When ZnOs₂W (Fm3̄m) is calculated with DFT (r2SCAN), the theoretical density is 18.21 g/cc, the energy above the lowest-energy combination of other phases is 75 meV/atom, the cohesive energy is 6.36 eV/atom and the density of states at the Fermi level is 0.14 per eV per atom.